Task: estimate the PBEsol result for MoN (space group P63/mmc).
Answer: phonon contribution to the basal-plane electrical resistivity at 300 K 11.20 micro-ohm cm, e-ph resistivity at 300 K (I ∥ c) 43.79 micro-ohm cm, λ 0.635 and 300 K electron mean free path 5.403 nm

Q: What does r2SCAN give for IrPt3 (space group P4/mmm)?
A: The phonon contribution to the basal-plane electrical resistivity at 300 K is 12.01 micro-ohm cm, the e-ph resistivity at 300 K (I ∥ c) is 15.72 micro-ohm cm, the λ is 0.605 and the 300 K electron mean free path is 4.415 nm.

Q: What does PBEsol give for Al2Pt4TiY (space group P-6m2) (with the lattice vectors of YScPt4Al2)?
A: The phonon contribution to the basal-plane electrical resistivity at 300 K is 26.59 micro-ohm cm, the e-ph resistivity at 300 K (I ∥ c) is 71.09 micro-ohm cm, the λ is 0.395 and the 300 K electron mean free path is 4.913 nm.

Q: What does r2SCAN give for Si4Ta3 (space group I4/mmm)?
A: The phonon contribution to the basal-plane electrical resistivity at 300 K is 11.23 micro-ohm cm, the e-ph resistivity at 300 K (I ∥ c) is 61.63 micro-ohm cm, the λ is 0.379 and the 300 K electron mean free path is 8.077 nm.

Q: What does r2SCAN give for C2InNb4P (space group P-6m2)?
A: The phonon contribution to the basal-plane electrical resistivity at 300 K is 24.46 micro-ohm cm, the e-ph resistivity at 300 K (I ∥ c) is 55.73 micro-ohm cm, the λ is 0.593 and the 300 K electron mean free path is 4.940 nm.

Q: What does r2SCAN give for YRu2GeSi (space group I4mm)?
A: The phonon contribution to the basal-plane electrical resistivity at 300 K is 22.51 micro-ohm cm, the e-ph resistivity at 300 K (I ∥ c) is 12.52 micro-ohm cm, the λ is 0.294 and the 300 K electron mean free path is 8.396 nm.

Q: What does r2SCAN give for Ni2CuGa (space group I-4m2)?
A: The phonon contribution to the basal-plane electrical resistivity at 300 K is 8.072 micro-ohm cm, the e-ph resistivity at 300 K (I ∥ c) is 5.064 micro-ohm cm, the λ is 0.176 and the 300 K electron mean free path is 13.05 nm.

Q: What does PBEsol give for AgMg5 (space group R32) (with the lattice vectors of Mg5In)?
A: The phonon contribution to the basal-plane electrical resistivity at 300 K is 7.837 micro-ohm cm, the e-ph resistivity at 300 K (I ∥ c) is 6.066 micro-ohm cm, the λ is 0.299 and the 300 K electron mean free path is 18.48 nm.